Crystal, Case, Functional, Remark, Result
vacuum-separated HfO2 (110) slab containing 5 cation planes and constructed from the non-centrosymmetric orthorhombic structure (space group Pca2_1), "polar axis c, bare", r²SCAN+rVV10, not checked against measurements, effective coordination number in cation layer 1 (counted from the face with the higher vacuum level) 4.5; effective coordination number in cation layer 2 (counted from the face with the higher vacuum level) 6.7; effective coordination number in cation layer 3 (counted from the face with the higher vacuum level) 6.8; effective coordination number in cation layer 4 (counted from the face with the higher vacuum level) 6.7; effective coordination number in cation layer 5 (counted from the face with the higher vacuum level) 5.3
freestanding (100)-oriented monoclinic ZrO2 (P21/c) thin film with a thickness of 6 cation layers, "at +1.5% biaxial strain, bare", r²SCAN+rVV10, not checked against measurements, "effective coordination number in cation layer 1 (counted from the surface, mean of both faces) 5.1; effective coordination number in cation layer 2 (counted from the surface, mean of both faces) 6.6; effective coordination number in cation layer 3 (counted from the surface, mean of both faces) 6.7"
vacuum-separated Hf0.5Zr0.5O2 (111) slab containing 6 cation planes and constructed from the non-centrosymmetric orthorhombic structure (space group Pca2_1), "polar axis c, Hf and Zr in alternate planes, with 1 × (OH⁻ added on the positive face and H⁺ added on the negative face) per 45 Å² cell", r²SCAN+rVV10, not checked against measurements, effective coordination number in cation layer 1 (counted from the polarization's positive face) 6.0; effective coordination number in cation layer 2 (counted from the polarization's positive face) 6.7; effective coordination number in cation layer 3 (counted from the polarization's positive face) 6.8; effective coordination number in cation layer 4 (counted from the polarization's positive face) 6.8; effective coordination number in cation layer 5 (counted from the polarization's positive face) 6.8; effective coordination number in cation layer 6 (counted from the polarization's positive face) 5.9